First-principles data

Calculations on Te substituting for Br (3-fold site) in Li2CaBr4 (C2/m) (1 in 20) with r²SCAN yield a net magnetic moment of the simulation cell (spin only) of 1 Bohr magnetons and a maximum atom-resolved spin moment of 0.499 Bohr magnetons.
Calculations on a neutral zinc vacancy in CdZnIn$_4$O$_8$ (R3m) (56-atom simulation cell) with r²SCAN yield a net magnetic moment of the simulation cell (spin only) of 2 Bohr magnetons and a maximum atom-resolved spin moment of 0.141 Bohr magnetons.